Calculated properties

Within optB88-vdW, AsSeCl [C2/m] is found to have a V/N of 25.1 Å³/atom. Nb4PdAg [Cmmm] was studied in HSE06 hybrid DFT, where its V/N equals 17.0 Å³/atom.